First-principles data

Q: What does LAK on r2SCAN geometries give for an O atom (bonded to 2 Ga and 1 Zn; 3.41 Å from the defect) at interstitial H (charge -1; as H on metal; nearest metals Zn at 1.6 Å, Ga at 2.6 Å, Zn at 2.6 Å, Zn at 3.0 Å and Ga at 3.1 Å) in amorphous Ga-Zn oxide (Ga:Zn = 1:1) (remark: such values missed their lab check; a learned potential made the glass; usually not the lowest form at this charge; the sign means little, as η is near 1)?
A: The ¹⁷O C_Q is -4.69 MHz.

Q: What does r²SCAN give for an O atom (bonded to 2 In and 2 Zn at 1.99 to 2.20 Å) in InGaZnO4 (amorphous, low density, 4.75 g/cm³) (melt-quench model no. 5, without defects) (remark: such values missed their lab check; a learned potential made the glass)?
A: The ¹⁷O C_Q is -2.57 MHz and the ηQ is 0.88.

Task: estimate the HSE06 on r2SCAN geometries result for an O atom (bonded to 1 In, 1 Ga and 2 Zn; to 1 In, 1 Ga and 1 Zn without the defect; 2.96 Å from the defect) at interstitial H (charge -1; as H on metal; nearest metals Zn at 1.5 Å, Zn at 1.9 Å, Zn at 2.3 Å, In at 2.7 Å and Zn at 3.3 Å) in amorphous mixed oxide of indium, gallium and zinc in the atomic proportions 2:1:2 (remark: such values missed their lab check; a learned potential made the glass; usually not the lowest form at this charge; includes a lasting rearrangement of the glass).
Answer: ¹⁷O C_Q 2.81 MHz

Q: What does r²SCAN give for an O atom (bonded to 4 Zn; 3.42 Å from the defect) at interstitial H (charge -1; as H on metal; nearest metals Zn at 1.6 Å, Zn at 1.9 Å, In at 2.7 Å, Zn at 2.9 Å and Zn at 2.9 Å) in amorphous In-Zn-O with In:Zn = 1:3 (remark: such values missed their lab check; a learned potential made the glass; usually not the lowest form at this charge; includes a lasting rearrangement of the glass)?
A: The ¹⁷O C_Q is 1.53 MHz and the ηQ is 0.59.

Task: estimate the HSE06 on r2SCAN geometries result for an O atom (bonded to 1 In and 2 Ga; 3.72 Å from the defect) at interstitial H (charge +1; as a hydroxyl; nearest metals Ga at 2.4 Å, Ga at 2.7 Å, In at 2.8 Å, Ga at 3.1 Å and Ga at 3.4 Å) in amorphous mixed oxide of indium, gallium and zinc in the atomic proportions 3:2:1 (remark: such values missed their lab check; a learned potential made the glass).
Answer: ¹⁷O C_Q 5.66 MHz

Q: What does r2SCAN with semicore states give for an O atom (bonded to 2 In and 1 Zn at 1.94 to 2.14 Å) in amorphous In-Ga-Zn oxide (In:Ga:Zn = 10:1:1) (defect-free, quenched sample 4) (remark: such values missed their lab check; a learned potential made the glass)?
A: The ¹⁷O C_Q is 4.07 MHz.

Q: What does r²SCAN give for an O atom (bonded to 2 In and 2 Ga at 1.88 to 2.31 Å) in amorphous In-Ga-O with In:Ga = 3:1 (melt-quench model no. 1, without defects) (remark: such values missed their lab check; a learned potential made the glass)?
A: The ¹⁷O C_Q is 2.60 MHz and the ηQ is 0.32.

Q: What does HSE06 on r2SCAN geometries give for an O atom (bonded to 3 In and 1 Zn at 2.00 to 2.24 Å) in amorphous mixed oxide of indium, gallium and zinc in the atomic proportions 3:1:2 (melt-quench model no. 4, without defects) (remark: such values missed their lab check; a learned potential made the glass; the sign means little, as η is near 1)?
A: The ¹⁷O C_Q is 2.80 MHz.

Task: estimate the r²SCAN result for an O atom (bonded to 3 In and 1 Zn at 2.04 to 2.25 Å) in amorphous In-Zn oxide (In:Zn = 1:2) (defect-free, quenched sample 1) (remark: such values missed their lab check; a learned potential made the glass).
Answer: ¹⁷O C_Q -2.61 MHz and ηQ 0.34

Task: estimate the HSE06 on r2SCAN geometries result for an O atom (bonded to 2 In and 2 Ga; to 1 In and 2 Ga without the defect; 2.35 Å from the defect) at interstitial H (charge -1; as H on metal; nearest metals Ga at 1.7 Å, In at 2.0 Å, Ga at 3.3 Å, In at 3.3 Å and In at 3.4 Å) in amorphous In-Ga-O with In:Ga = 1:1 (remark: such values missed their lab check; a learned potential made the glass; usually not the lowest form at this charge).
Answer: ¹⁷O C_Q 2.84 MHz

Q: What does HSE06 on r2SCAN geometries give for an O atom (bonded to 1 In and 3 Zn at 2.01 to 2.12 Å) in amorphous In-Ga-Zn oxide (In:Ga:Zn = 1:1:4) (defect-free, quenched sample 2) (remark: such values missed their lab check; a learned potential made the glass)?
A: The ¹⁷O C_Q is 2.99 MHz.

Q: What does r²SCAN give for an O atom (bonded to 3 Ga; 2.85 Å from the defect) at an O vacancy holding one H (charge -1; as H on metal; the missing O was bonded to 3 Ga; nearest metals Ga at 1.4 Å, In at 2.1 Å, Zn at 2.4 Å, Ga at 3.3 Å and Ga at 3.4 Å) in amorphous In-Ga-Zn oxide (In:Ga:Zn = 1:3:2) (remark: such values missed their lab check; a learned potential made the glass; metals trap two of the electrons, and in HSE06 such forms are almost never as stable as charge +1)?
A: The ¹⁷O C_Q is 5.57 MHz and the ηQ is 0.62.

Task: estimate the r2SCAN with semicore states result for an O atom (bonded to 2 In and 1 Zn at 1.88 to 2.07 Å) in amorphous mixed oxide of indium, gallium and zinc in the atomic proportions 2:1:1 (melt-quench model no. 5, without defects) (remark: such values missed their lab check; a learned potential made the glass).
Answer: ¹⁷O C_Q 4.70 MHz

Q: What does HSE06 on r2SCAN geometries give for an O atom (bonded to 4 Zn at 1.92 to 2.03 Å) in amorphous In-Ga-Zn oxide (In:Ga:Zn = 5:1:3) (defect-free, quenched sample 4) (remark: such values missed their lab check; a learned potential made the glass)?
A: The ¹⁷O C_Q is 1.71 MHz.

Task: estimate the LAK on r2SCAN geometries result for an O atom (bonded to 1 Ga and 3 Zn; 2.96 Å from the defect) at interstitial H (charge +1; as a hydroxyl; nearest metals In at 2.5 Å, In at 2.6 Å, Zn at 2.7 Å, In at 2.8 Å and Zn at 2.8 Å) in amorphous mixed oxide of indium, gallium and zinc in the atomic proportions 1:1:2 (remark: such values missed their lab check; a learned potential made the glass).
Answer: ¹⁷O C_Q 2.01 MHz

Q: What does r²SCAN give for an O atom (bonded to 1 In, 1 Ga and 1 Zn; to 2 In, 1 Ga and 1 Zn without the defect; 2.60 Å from the defect) at an O vacancy (charge +2; the missing O was bonded to 1 In, 1 Ga and 1 Zn; nearest metals Zn at 2.2 Å, In at 2.2 Å, Ga at 2.3 Å, Zn at 3.3 Å and In at 3.4 Å) in amorphous In-Ga-Zn oxide (In:Ga:Zn = 4:2:3) (remark: such values missed their lab check; a learned potential made the glass)?
A: The ¹⁷O C_Q is 4.85 MHz and the ηQ is 0.52.